At the HSE06 level, a two-dimensional (2D) nanosheet of Al2 Bi2 Cl8 Cu2 S3 (space group P6_3/m, no. 176) (2 layers) shows a VBM depth below vacuum of 6.99 eV. At the PBEsol level, the (100) surface plane of Ga1 In1 P2 (space group Pmn2_1, no. 31) (10.0 Å film) shows a VBM depth below vacuum of 5.25 eV. According to PBE0@PBE, a two-dimensional (2D) nanosheet of Bi4 Se1 Te5 (space group Pm, no. 6) (2 layers) (remark: doubtful) has a VBM depth below vacuum of 5.70 eV. At the PBE level, the (100) surface plane of Hf1 O2 (space group Pca2_1, no. 29) (10.5 Å film) shows a VBM depth below vacuum of 7.02 eV. According to RPBE+D3, the (0001) surface plane of beta-Si3N4 (5.8 Å film) has a VBM depth below vacuum of 5.76 eV. According to r2SCAN, the (100) surface plane of orthorhombic SrHfO3 (space group Pnma, no. 62) (5.8 Å film) has a VBM depth below vacuum of 5.13 eV. According to PBE+D3(BJ), a sheet of WMoSe4 (space group C2/m) (2 layers) has a VBM depth below vacuum of 5.00 eV. According to PBE, the (100) surface plane of Ge1 Si1 Sn1 (space group C2/m, no. 12) (12.4 Å film, hydrogen-capped) has a VBM depth below vacuum of 4.24 eV. According to PBEsol, the (100) surface of KGaF4 (space group I-4m2) (14.9 Å film) has a VBM depth below vacuum of 8.55 eV. According to PBE0@PBE, the (110) surface plane of Se2 Si1 (space group I-42d, no. 122) (12.1 Å film) has a VBM depth below vacuum of 7.26 eV. At the HSE06@PBE level, a two-dimensional (2D) nanosheet of I4 Mg1 Zn1 (space group P2/m, no. 10) (2 layers) shows a VBM depth below vacuum of 6.81 eV. At the PBEsol+D3(BJ) level, the (11-20) surface of LiCuCl2 (space group P3m1) (3.9 Å film) shows a VBM depth below vacuum of 4.36 eV. According to HSE06, the (11-20) surface of Pb2STe (space group R-3m) (8.7 Å film) has a VBM depth below vacuum of 5.05 eV. According to PBEsol, the (100) surface plane of Al5 As3 P2 (space group I-4m2, no. 119) (4.0 Å film) has a VBM depth below vacuum of 5.71 eV. According to PBEsol, the (11-20) surface plane of Al1 Ga1 O3 (space group R-3, no. 148) (4.9 Å film) has a VBM depth below vacuum of 6.82 eV. At the PBEsol level, the (11-20) surface plane of Mg1 S2 Se1 Zn2 (space group P3m1, no. 156) (5.9 Å film) shows a VBM depth below vacuum of 5.93 eV.